Simulation summary

NiAl2Cu3 in #47
functional: HSEsol
cell volume per atom: 11.9 Å^3/atom